| Crystal | Symmetry | System | Method | Remark | Result |
|---|---|---|---|---|---|
| cubic Ba$_{2}$FeAgO$_{6}$ | Fm-3m, #225 | - | DFT (r2SCAN) | not the ground state | lowest Γ-point phonon frequency excluding acoustic modes (imaginary reported as negative) 113.4 1/cm |
| orthorhombic SrPtSb$_{2}$ | Cmmm, #65 | - | optB88-vdW | - | E$_{form}$ -0.76 eV atom⁻¹ |
| Sc4SnN2Se | P-6m2 | - | MACE-MPA-0 (machine-learned potential) | without LO-TO splitting | highest-frequency Γ mode without LO–TO splitting 390 1/cm |
| trigonal Mg$_{2}$HgZn$_{3}$S$_{6}$ | P3m1, #156 | - | SevenNet-l3i5 (machine-learned potential) | - | lowest Γ-point phonon frequency excluding acoustic modes (imaginary reported as negative) 26.24 1/cm |
| monoclinic Cs$_{2}$KInBrCl$_{3}$ | Pm, #6 | - | DFT-PBEsol | - | atomic volume 36.7 Å^3/atom |
| ZrMo3CN3 | Amm2 | on the lattice of ZrNb3CN3 | TM | - | D(E) averaged from about 0.2 eV below to about 0.2 eV above E$_{F}$ 0.617 states/eV per atom |
| rhombohedral Ge$_{4}$TeSe$_{3}$ | R3m, #160 | - | PET-OMAD-S (machine-learned potential) | - | atomic volume 23.5 Å^3/atom |
| tetragonal CuFeI$_{4}$ | I-4, #82 | - | hybrid DFT (HSE06) | not the ground state; doubtful: it includes the strain energy of another functional's geometry | E$_{form}$ -0.51 eV atom⁻¹ |
| Sb4GaPAs4 | R3m | - | hybrid DFT (HSE06) | - | calculated E$_{gap}$ 0.00 eV |
| monoclinic Pb$_{2}$GeSiO$_{8}$ | C2/m, #12 | - | B3PW91 | - | calculated E$_{gap}$ 1.60 eV |
| cubic Rb$_{2}$HgSe | Fm-3m, #225 | - | PET-MAD-S 1.6 (machine-learned potential) | - | lowest Γ-point phonon frequency excluding acoustic modes (imaginary reported as negative) 40.54 1/cm |
| BaMgSb | I4/mmm | - | DFT (r2SCAN) | - | E$_{form}$ -0.88 eV atom⁻¹ |
| monoclinic CaAuO$_{2}$ | C2/m, #12 | - | DFT-PBEsol | - | reciprocal of the direction-averaged inverse hole effective mass 0.598 mₑ; G$_{H}$ 39.41 GPa; VRH-averaged elastic modulus E 104.9 GPa; VRH Poisson's ratio 0.331; longitudinal sound speed in the polycrystalline material 4.390 km s⁻¹ |
| MgScAgNi | F-43m | on the lattice of MgScPdNi | DFT-PBEsol | - | calculated E$_{gap}$ 0.00 eV |
| Sr2AgSn | C2 | - | r²SCAN+D3(BJ)-ATM | - | atomic volume 32.6 Å^3/atom |
| orthorhombic CaPtIn$_{2}$ | Cmcm, #63 | - | SG4 | - | D(E) averaged from about 0.4 eV below to about 0.4 eV above E$_{F}$ 0.403 states/eV per atom |
| trigonal TaWN | P31m, #157 | - | DFT-PBEsol | - | lowest Γ-point phonon frequency excluding acoustic modes (imaginary reported as negative) 107.1 1/cm; ab-plane electron-phonon resistivity at 300 K 69.85 μΩ·cm; e-ph resistivity at 300 K (I ∥ c) 40.60 μΩ·cm; electron-phonon interaction constant lambda 0.726; electron mean free path λ (300 K) 2.766 nm |
| monoclinic Au$_{2}$InAlS$_{2}$Se$_{2}$ | C2, #5 | - | hybrid DFT (HSE06) | - | average distance from the Au site to its 4 nearest neighbors 2.813 Å |
| tetragonal Cs$_{2}$TeCl$_{4}$I$_{2}$ | I4/mmm, #139 | - | DFT (r2SCAN) | - | density ρ 3.851 g cm⁻³; ⟨d$_{NN}$⟩ 2.941 Å; length of lattice vector a 8.039 Å; lattice constant c 10.53 Å; average nearest-neighbor distance for iodine atoms 2.946 Å |
| hexagonal Ti$_{3}$RuAl$_{3}$Sn$_{2}$ | P-62m, #189 | - | MACE-MPA-0 (machine-learned potential) | without LO-TO splitting | highest-frequency Γ mode without LO–TO splitting 333 1/cm |
| trigonal SnGeSiO$_{6}$ | P312, #149 | (0001) in-plane biaxial strain of -4.5% | hybrid DFT (HSE06) | - | calculated min. direct gap 5.244 eV; elastic strain energy 71.02 meV/atom; direction-averaged in-plane stress σ$_{ip}$ (positive for tension) -27.93 GPa |
| monoclinic HgSbO$_{2}$F | P2$_{1}$/m, #11 | - | r²SCAN+rVV10 | - | lowest Γ-point phonon frequency excluding acoustic modes (imaginary reported as negative) 35.22 1/cm |
| orthorhombic In$_{4}$GaP$_{4}$Sb | Imm2, #44 | - | DFT-PBEsol | without LO-TO splitting | highest-frequency Γ mode without LO–TO splitting 325 1/cm |
| 1T-TiS2 | P-3m1 | - | vdW-DF-cx | - | lowest Γ-point phonon frequency excluding acoustic modes (imaginary reported as negative) 158.8 1/cm |
| L12 lanthanum tristannide | - | - | DFT (r2SCAN) | doubtful | D(E) averaged from about 0.2 eV below to about 0.2 eV above E$_{F}$ 0.565 states/eV per atom |
| monoclinic BaC$_{2}$ (barium carbide) | C2/m, #12 | - | vdW-DF3-opt1 | - | atomic volume 22.6 Å^3/atom |
| ZrTiNi | P4/nmm | - | DFT-PBEsol | - | lowest Γ-point phonon frequency excluding acoustic modes (imaginary reported as negative) 72.82 1/cm |
| orthorhombic Rb$_{2}$Li$_{2}$ZrTe$_{4}$ | C222, #21 | - | B1WC | - | calculated E$_{gap}$ 2.46 eV |
| cubic TaMn$_{4}$Ru | F-43m, #216 | (111) in-plane biaxial strain of -1% | BEEF-vdW | - | D(E) averaged from about 0.2 eV below to about 0.2 eV above E$_{F}$ 1.030 states/eV per atom; elastic strain energy 3.965 meV/atom; direction-averaged in-plane stress σ$_{ip}$ (positive for tension) -4.977 GPa |
| CaSrF2 | R-3m | - | DFT-PBEsol | - | atomic volume 21.8 Å^3/atom |
| tetragonal Sc$_{2}$ZnGa | P4/mmm, #123 | - | r²SCAN+rVV10 | - | D(E) averaged from about 0.2 eV below to about 0.2 eV above E$_{F}$ 0.603 states/eV per atom; Fermi-surface average of v$_{F}$ 3.881 10⁵ m/s |
| rhombohedral NbMoCN | R3m, #160 | under 5 GPa pressure | DFT (r2SCAN) | - | relative volume change -1.635 % |